First-principles data

BEEF-vdW (Quantum ESPRESSO) predicts that an O adlayer on a monolayer Co film on Rh(111) under an imposed strain of -4% has an E$_{ad}$ of O at 1/4 ML coverage of -2.63 eV, an oxygen adsorption energy for the coverage step from 1/4 to 1/2 ML of -1.85 eV, an energy of adsorption of additional oxygen from 1/2 up to 1 monolayer coverage of -1.33 eV and an adsorption-induced work-function shift ΔΦ at θ = 1/4 ML of 0.68 eV.
HSE06 + spin-orbit coupling gives Sb substituting for Ge in plane 5 (site 3, 2 Ge and 2 Si neighbors) at the a-Ti$_{0.50}$(Si,Ge)0.50/Si$_{0.5}$Ge$_{0.5}$ interface, sample 2 an energy change on segregation from the bulk of -0.323 eV and a ΔΦ$_{Bn}$ of -0.795 eV.
PET-MAD (a learned potential) predicts that a Σ13(510) grain boundary in Mo with S for its tight atom has a GB segregation energy E$_{seg}$ per defect of -1.84 eV, an interfacial energy of the grain boundary of 0.519 J/m² and an excess volume V$_{ex}$ of 0.638 Å.
HSE06 + spin-orbit coupling gives substitutional Se on Ge site 7 (3 Ti, 2 Ge and 1 Si neighbors) in plane 1 of the amorphous Ti$_{0.50}$(Si,Ge)0.50/Si$_{0.5}$Ge$_{0.5}$ contact (wide sample 3) an energy change on segregation from the bulk of -1.97 eV and a ΔΦ$_{Bn}$ of -0.0803 eV.
PET-MAD (a learned potential) predicts that a (10-13) GB in Ru with C occupying interstitial site 1 and S substituting for Ru at the expanded site has a GB segregation energy E$_{seg}$ per defect of -0.602 eV, an interfacial energy of the grain boundary of -0.243 J/m² and an excess volume V$_{ex}$ of 1.09 Å.
PET-MAD (a learned potential) predicts that O-covered Ru(0001) prepared by dosing 1000 L of O$_2$ at 400 K has an E$_{ad}$ of the most recently adsorbed O atoms of -2.10 eV and an average adsorption energy E$_{ads}$ per oxygen adatom of -3.10 eV.
a tunnelling model on HSE06 + spin-orbit coupling gives substitutional Ga on Si site 1 (2 Ge and 2 Si neighbours) in plane 3 of the a-Ti$_{0.50}$(Si,Ge)0.50/Si$_{0.5}$Ge$_{0.5}$ contact (wide sample 1) a log₁₀(ρ$_c$ in Ω·cm²) of -9.19.
HSE06 (CP2K, on relaxed structures, test path: True) gives Si hopping along Si³⁺-NH(for O)-Si⁴⁺ at a Si(110)/SiO2 interface, model D (across 3: Si-O-Si 125°) at +2.0% strain an energy change ΔE of the diffusion jump of 0.598 eV and a migration barrier of 1.76 eV.
PET-MAD (a learned potential) gives oxygen adsorbed on an Ir bilayer on Rh(111) at a strain of -2% an E$_{ad}$ of O at 1/4 ML coverage of -2.66 eV, an oxygen adsorption energy for the coverage step from 1/4 to 1/2 ML of -2.22 eV, an energy of adsorption of additional oxygen from 1/2 up to 1 monolayer coverage of -0.681 eV and a vertical vibrational frequency of oxygen at a coverage of 1/4 monolayer of 542 cm⁻¹.
LDA (SIESTA, on a learned potential's structure, single-ζ) predicts that a Σ5(310) grain boundary in Cu with S at interstitial site 1 and a vacancy at the loose site has a specific resistance of 1.187 fΩ m².
PET-MAD (a learned potential, unrelaxed) gives In_Si at the a-Ti$_{0.33}$Si$_{0.67}$/Si contact (plane 2, site 1, 4 Si neighbours, sample 1) an energy change on segregation from the bulk of -0.107 eV.
a tunnelling model on r2SCAN (VASP, relaxed, spin orbit: False) predicts that B for Si in plane 2 (site 2, with 4 Si as neighbours) at a contact of amorphous Hf0.50Si0.50 on Si, sample 1 has a log₁₀(ρ$_c$ in Ω·cm²) of -9.16.
PET-MAD (a learned potential) gives a Σ5(310) grain boundary in Rh with Si for its tight atom a GB segregation energy E$_{seg}$ per defect of -0.138 eV, an interfacial energy of the grain boundary of 1.25 J/m² and an excess volume V$_{ex}$ of 0.858 Å.
PET-MAD (a learned potential, unrelaxed) gives the Se-doped a-Ti$_{0.50}$Si$_{0.50}$/Si contact (sample 25, dopant on Si site 11 in the film, coordination 8 Ti + 1 Si) an energy change on segregation from the bulk of -1.36 eV.
PET-MAD (a learned potential) gives As diffusion via Si⁰–C–O (substitutional C on the Si²⁺ site) at the SiO$_2$/Si(001) interface (model A, entry 32, d(Si–Si) = 2.36 Å, ∠Si–O–Si = 142°) an energy of formation relative to the atom in the silicon crystal of 2.71 eV and an energy change ΔE of the diffusion jump of -1.63 eV.
LDA (CP2K, on a learned potential's structure) gives a Σ3(111) GB in Ir with Cl segregated to the large-volume substitutional site in a 2-fold supercell a specific resistance of 0.6944 fΩ m².
PET-MAD (a learned potential) gives the O/Sc(0001) system at an applied strain of +0.8% an E$_{ad}$ of O at 1/4 ML coverage of -7.58 eV, an oxygen adsorption energy for the coverage step from 1/4 to 1/2 ML of -7.22 eV, an energy of adsorption of additional oxygen from 1/2 up to 1 monolayer coverage of -7.21 eV and a vertical vibrational frequency of oxygen at a coverage of 1/4 monolayer of 395 cm⁻¹.
DFT (r2SCAN) predicts that a Σ7(123) grain boundary in W with O at interstitial site 1 has an excess volume V$_{ex}$ of 0.436 Å and a specific resistance of 1.467 fΩ m².
hybrid DFT (HSE06) gives Si hopping along O-Si⁴⁺-O in amorphous SiO2, model G (around 77: Si-O-Si 133° and 142°) an energy change ΔE of the diffusion jump of 0.300 eV and a migration barrier of 1.61 eV.
hybrid DFT (HSE06) predicts that Na hopping along O-Si⁴⁺-O at a Si(001)/SiO2 interface, model B (around 15: Si-O-Si 143° and 135°) at -1.5% strain with charge +1 has a formation energy (references: atom in bulk crystalline Si, host with the same charge) of -3.37 eV, an energy change ΔE of the diffusion jump of -1.11 eV and a migration barrier of 0.0411 eV.
PET-MAD (a learned potential) predicts that oxygen on a monolayer of Ru on Rh on Ru(0001) at +2% strain has an E$_{ad}$ of O at 1/4 ML coverage of -4.09 eV, an oxygen adsorption energy for the coverage step from 1/4 to 1/2 ML of -3.55 eV, an energy of adsorption of additional oxygen from 1/2 up to 1 monolayer coverage of -2.76 eV and a vertical vibrational frequency of oxygen at a coverage of 1/4 monolayer of 508 cm⁻¹.
DFT (r2SCAN) gives As substituting for Ge in plane 5 (site 3, 2 Ge and 2 Si neighbors) at the a-Ti$_{0.50}$(Si,Ge)0.50/Si$_{0.5}$Ge$_{0.5}$ interface, sample 22 an extra volume due to the impurity atom of 1.71 Å3, an energy remaining after the dopant is removed of 0.00079 eV and an absolute value of the volume change that persists after the dopant is removed of 0.40 Å3.
a tunnelling model on HSE06 (VASP, unrelaxed) predicts that the aluminum interstitial at site 2 (1 Mo and 5 Si neighbours) in an amorphous Mo$_{0.33}$Si$_{0.67}$ contact layer on silicon (sample 3) has a log₁₀(ρ$_c$ in Ω·cm²) of -8.33.
HSE06 + spin-orbit coupling gives B for Si in plane 2 (site 1, with 3 Ge and 1 Si as neighbours) at a contact of amorphous Ti0.50(Si,Ge)0.50 on Si0.5Ge0.5, sample 4 an energy change on segregation from the bulk of -0.567 eV and a ΔΦ$_{Bn}$ of 0.106 eV.
r2SCAN (our DFT code, on VASP's structure) predicts that the tin interstitial at site 1 (4 Ti and 5 Si neighbours) in an amorphous Ti$_{0.50}$Si$_{0.50}$ contact layer on silicon (sample 23) has an energy change on segregation from the bulk of -0.289 eV and a ΔΦ$_{Bn}$ of -0.245 eV.
PET-OMATPES (a learned potential) predicts that a Σ3(111) grain boundary in Co with C in hole 1 has a GB segregation energy E$_{seg}$ per defect of 0.283 eV, an interfacial energy of the grain boundary of 0.974 J/m² and an excess volume V$_{ex}$ of 0.503 Å.
a tunnelling model on r2SCAN (VASP, relaxed) gives the Al-for-Ge substitution at site 4 in plane 2 of the a-Ti$_{0.33}$(Si,Ge)0.67-on-Si$_{0.5}$Ge$_{0.5}$ contact (coordination 1 Ti + 3 Ge + 1 Si, sample 4) a log₁₀(ρ$_c$ in Ω·cm²) of -9.16.
a tunnelling model on r2SCAN (VASP, relaxed) predicts that P in a void of the film (site 2, with 3 Zr and 3 Si as neighbours) at a contact of amorphous Zr0.50Si0.50 on Si, sample 2 has a log₁₀(ρ$_c$ in Ω·cm²) of -9.03.
PET-MAD (a learned potential) gives the O/Pd(111) system at an applied strain of +6% an E$_{ad}$ of O at 1/4 ML coverage of -2.50 eV, an oxygen adsorption energy for the coverage step from 1/4 to 1/2 ML of -1.99 eV, an energy of adsorption of additional oxygen from 1/2 up to 1 monolayer coverage of -0.834 eV and a vertical vibrational frequency of oxygen at a coverage of 1/4 monolayer of 383 cm⁻¹.
LDA (SIESTA, on a learned potential's structure, single-ζ) predicts that a Σ3(112) grain boundary in W with S for its roomy atom, in a 4-fold cell has a specific resistance of 1.176 fΩ m².
MP2 (PySCF) gives COF$_2$ release from H$_3$Si-OCF$_3$ an activation energy of 1.422 eV and a ΔE$_{rxn}$ of -0.121 eV.
PET-MAD (a learned potential) predicts that the Ru (20-21) GB + S interstitial (site #2) has a GB segregation energy E$_{seg}$ per defect of 0.0184 eV and an excess volume V$_{ex}$ of 0.588 Å.